DFT results

K2SeSO5 (P1) by DFT-PBEsol => static relative permittivity 6.6
RbZn₂BO₃Cl₂ (No. 155), 3 GPa by DFT-PBEsol => static relative permittivity 5.1